Simulation summary

- tetragonal La2 Mg1 Ni4 Sn3 (P-4m2): r2SCAN states at Fermi level with spin-orbit coupling 0.66 per eV per atom
- Y5Au2Sn (I4/mcm): r2SCAN states at Fermi level with spin-orbit coupling 0.96 per eV per atom